Calculated properties

Formula, Symmetry, Case, Method, Remark, Result
As2OSeS, C2/m, -, PBEsol+D3(BJ), doubtful: it includes the strain energy of another functional's geometry, formation energy from the elements -0.43 eV/atom
Mg-Y-In compound Mg2Y3In, P-3m1, "(10-10) surface, 9.1 Å thin film", optB86b-vdW, doubtful: it includes the strain energy of another functional's geometry, surface formation energy 1.24 J/m^2